DFT results

Lu2WO6 [C2/c, No. 15] / DFT-HSE06 / calculated min. direct gap 3.80 eV / crystal density 9.36 g cm⁻³ / ΔE vs. competing phases 30 meV per atom
CsLiAu2S2 [Cmme] / DFT-HSE06 / calculated min. direct gap 2.75 eV